Crystal, Space group, Method, Remark, Result, experiment
BaMgSiO4, "P6_3, No. 173", r²SCAN, -, computed band gap 4.84 eV, -
LiCoNiGe, "F-43m, No. 216", r²SCAN, -, density 7.43 g/cm³; energy above competing phases 42 meV/atom; cohesive energy 3.95 eV/atom; states at Fermi level 0.29 per eV per atom, -
LiTl2InF6, "Fm-3m, No. 225", r2SCAN+rVV10, -, volume 14.4 Å³ per atom, -
Sr3Au2Zn2As4, "P-3m1, No. 164", r²SCAN, -, computed band gap 0.00 eV, -
LiMnVO4, I212121, r2SCAN+U, -, lesser of the donor's d share of the valence edge and the acceptor's d share of the conduction edge 48 %, -
Sr3YV2O8, "Cm, No. 8", r²SCAN, the magnetic order is undecided, largest atomic moment 1.20 μB; magnetisation 0.00 T; lead of parallel spins over the best other order -1 meV per magnetic atom, -
Tl3SbS4, "I-43m, No. 217", r2SCAN+rVV10, -, computed least direct gap 1.56 eV, -
FeIrF6, "R-3, No. 148", r²SCAN, -, volume 12.3 Å³ per atom, -
Li2YbSn, Fm-3m, r²SCAN, -, formation energy -0.54 eV per atom, -
Ti2SeS3, "Pm, No. 6", r2SCAN+rVV10, -, volume 20.0 Å³ per atom, -
Cs2PbMgBr6, "Fm-3m, No. 225", r2SCAN+rVV10, -, computed band gap 3.50 eV, -
TlAlO2, "Fd-3m, No. 227", derived from r2SCAN and from AFQMC on cohesion (with the RPA's size correction), -, cohesive energy by AFQMC per volume 0.322 eV/Å³, -
V2SiS, "P-6m2, No. 187", PBE, -, bulk modulus 164 GPa, -
orthorhombic SrCuO2, -, r2SCAN+rVV10, -, density 5.41 g/cm³; energy above competing phases -3 meV/atom; cohesive energy 4.93 eV/atom, "density = 5.32 g/cm³ (single crystal, X-ray density)"
As3PO2S4, "P2_1/m, No. 11", r2SCAN+D4, -, volume 22.7 Å³ per atom, -
bromellite (BeO), -, r²SCAN, -, shear modulus 167 GPa; Young's modulus 402 GPa, "shear modulus = 159.2 GPa, Young's modulus = 345 GPa"